DFT results

Compound & Case & Method & Remark & Result \\
\hline
freestanding (010)-oriented HfO2 thin film 6 cation layers thick, cut from the ferroelectric orthorhombic Pca2_1 phase & polar axis c, with 4 H2O taken up on each face per 26 Å² cell & r2SCAN+rVV10 & not checked against measurements & average bond distance in metal layer 1 counting inward from the surface (mean of top and bottom) 2.122 Å; average bond distance in metal layer 2 counting inward from the surface (mean of top and bottom) 2.132 Å; average bond distance in metal layer 3 counting inward from the surface (mean of top and bottom) 2.133 Å \\
freestanding (101)-oriented ZrO2 thin film 12 cation layers thick, cut from the ferroelectric orthorhombic Pca2_1 phase & polar axis c, bare, faces named by its polarization as cut & r2SCAN+rVV10 & not checked against measurements; the film left that phase as it relaxed, and what it became depends on the search & average bond length in cation layer 1 from the positive polar surface 2.081 Å; average bond length in cation layer 2 from the positive polar surface 2.106 Å; average bond length in cation layer 3 from the positive polar surface 2.144 Å; average bond length in cation layer 4 from the positive polar surface 2.142 Å; average bond length in cation layer 5 from the positive polar surface 2.155 Å; average bond length in cation layer 6 from the positive polar surface 2.152 Å \\
freestanding (010)-oriented Hf0.5Zr0.5O2 thin film 6 cation layers thick, cut from the ferroelectric orthorhombic Pca2_1 phase & polar axis c, Hf and Zr in alternate planes, with 2 × (O added as a peroxide) on each face per 27 Å² cell & r2SCAN+rVV10 & not checked against measurements & average bond distance in metal layer 1 counting inward from the surface (mean of top and bottom) 2.111 Å; average bond distance in metal layer 2 counting inward from the surface (mean of top and bottom) 2.139 Å; average bond distance in metal layer 3 counting inward from the surface (mean of top and bottom) 2.139 Å \\
free-standing rutile (P42/mnm) TiO2(110) slab with 6 cation layers & 2×1 cell, bare & r2SCAN+rVV10 & not checked against measurements & average bond distance in metal layer 1 counting inward from the surface (mean of top and bottom) 1.916 Å; average bond distance in metal layer 2 counting inward from the surface (mean of top and bottom) 1.941 Å; average bond distance in metal layer 3 counting inward from the surface (mean of top and bottom) 1.947 Å \\